First-principles data

## Os(0001)/Na<sub>2</sub>O(111) (antifluorite type) stack
r2SCAN+rVV10 results
interface spacing: 2.94 Å

## Sb(0001)/LiTaO<sub>3</sub>(11−20) (lithium niobate type) stack
r2SCAN+rVV10 results
interface spacing: 2.49 Å

## Pd(001) on LiGaO2(100) (β-NaFeO2 structure)
r2SCAN+rVV10 results
interface spacing: 1.87 Å

## CuPd(110)/LaScO<sub>3</sub>(100) (orthorhombic perovskite type) stack
r2SCAN+rVV10 results
interface spacing: 2.02 Å

## TiAl(101)/ZrSiO<sub>4</sub>(100) (zircon type) stack
r2SCAN+rVV10 results
interface spacing: 1.67 Å

## Al(111)/Mg-terminated KMgF<sub>3</sub>(001) (cubic perovskite type) stack
r2SCAN+rVV10 results
interface spacing: 2.45 Å

## V(110) on Al2O3(100) (β-gallia structure)
r2SCAN+rVV10 results
interface spacing: 2.27 Å

## Rh(001) on SnO2(101) (rutile structure)
r2SCAN+rVV10 results
interface spacing: 1.65 Å

## W(110)/LiNbO<sub>3</sub>(11−20) (lithium niobate type) stack
r2SCAN+rVV10 results
interface spacing: 1.40 Å

## Pt(111)/BeAl<sub>2</sub>O<sub>4</sub>(100) (olivine type) stack
r2SCAN+rVV10 results
interface spacing: 2.09 Å

## Pd(111)/WO<sub>3</sub>(001) (monoclinic tungsten trioxide type) stack
r2SCAN+rVV10 results
interface spacing: 1.65 Å

## Cu(111) on LiF(001) (rock salt structure)
r2SCAN+rVV10 results
interface spacing: 2.91 Å

## Al(001) on ZrO2(210) (polar orthorhombic hafnia structure)
r2SCAN+rVV10 results
interface spacing: 2.06 Å

## Pt(111)/Sr-terminated SrHfO<sub>3</sub>(010) (orthorhombic perovskite type) stack
r2SCAN+rVV10 results
interface spacing: 2.47 Å

## Ti(0001)/Si<sub>2</sub>N<sub>2</sub>O(110) (sinoite type) stack
r2SCAN+rVV10 results
interface spacing: 1.64 Å

## RuAl(110)/LiF(110) (rock salt type) stack
r2SCAN+rVV10 results
interface spacing: 2.41 Å

## In(101)/SiC(10−10) (4H structure) stack
r2SCAN+rVV10 results
interface spacing: 1.79 Å

## Ag(111) on YOF(0001) (rhombohedral oxyfluoride structure)
r2SCAN+rVV10 results
interface spacing: 2.70 Å

## In(101)/SnO<sub>2</sub>(101) (rutile type) stack
r2SCAN+rVV10 results
interface spacing: 2.12 Å

## Ni(001)/LiYF<sub>4</sub>(112) (scheelite type) stack
r2SCAN+rVV10 results
interface spacing: 1.96 Å

## Cu(111) on LiTaO3(11−20) (lithium niobate structure)
r2SCAN+rVV10 results
interface spacing: 1.72 Å

## Co(0001) on BaWO4(101) (scheelite structure)
r2SCAN+rVV10 results
interface spacing: 2.41 Å

## Ir(111)/AlF<sub>3</sub>(10−10) (rhombohedral trifluoride type) stack
r2SCAN+rVV10 results
interface spacing: 2.74 Å

## Ir(001)/TiO2-terminated BaTiO<sub>3</sub>(001) (cubic perovskite type) stack
r2SCAN+rVV10 results
interface spacing: 1.80 Å

## Pt(001)/Si-terminated La<sub>2</sub>SiO<sub>5</sub>(010) (X1 oxyorthosilicate type) stack
r2SCAN+rVV10 results
interface spacing: 1.89 Å

## Ru(0001)/Li<sub>3</sub>PO<sub>4</sub>(010) (lithiophosphate type) stack
r2SCAN+rVV10 results
interface spacing: 2.38 Å

## CuPd(110) on LiGaO2(100) (β-NaFeO2 structure)
r2SCAN+rVV10 results
interface spacing: 2.04 Å

## Cu(111) on NaTaO3(120) (orthorhombic perovskite structure)
r2SCAN+rVV10 results
interface spacing: 2.04 Å

## K(110)/TaN(110) (rock salt structure) stack
r2SCAN+rVV10 results
interface spacing: 2.11 Å

## Ru(0001) on YOF(0001) (rhombohedral oxyfluoride structure)
r2SCAN+rVV10 results
interface spacing: 2.34 Å

## Cu(111)/C(001) (diamond structure) stack
r2SCAN+rVV10 results
interface spacing: 1.81 Å

## K(110)/ScN(001) (rock salt type) stack
r2SCAN+rVV10 results
interface spacing: 3.08 Å